{"formula": "Al(CH3)2 adsorbed on Al-terminated Al3Ta(110) precovered with 8.6 CH3O per nm²", "case": "1.4 nm² cell", "xc": "rev-vdW-DF2", "remark": "this method missed its lab check on clean surfaces; the surface itself rearranges; the layer rearranges into a higher form than its reference, and a lower one may exist; an adsorbed state may be short-lived; the layer has a lower arrangement that the search missed", "ΔEf (vs. Al(s), CH₄(g), H₂(g)) [eV]": 0.93}
{"formula": "Si vacancy near the SiO₂/Si₀.₇₅Ge₀.₂₅(110) interface (Si₀.₇₅Ge₀.₂₅ strained to Si)", "case": "interface 1, 2.9 Å into the Si₀.₇₅Ge₀.₂₅ layer, first shell 2 Ge + 2 Si, EF at the VBM (Si₀.₇₅Ge₀.₂₅), μ_Si from elemental Si", "xc": "r2SCAN", "remark": "one site in one model; includes a wider rearrangement of the stack; its rebonding leaves an atom further out short of a bond; not converged with the cell's size; not checked against measurements", "formation energy (q = +1) [eV]": 3.18, "formation energy (q = 0) [eV]": 2.84}